amorphous form of InGaZnO4, O atom (bonded to 1 In and 2 Zn; to 1 In and 3 Zn without the defect; 2.12 Å from the defect) at an O vacancy (charge +2; the missing O was bonded to 2 In and 1 Zn; nearest metals In at 2.0 Å, In at 2.1 Å, Zn at 2.8 Å, Zn at 3.5 Å and Ga at 3.6 Å) | LAK on r2SCAN geometries (remark: such values missed their lab check; a learned potential made the glass; includes a lasting rearrangement of the glass) | oxygen-17 quadrupolar coupling C_Q 4.89 MHz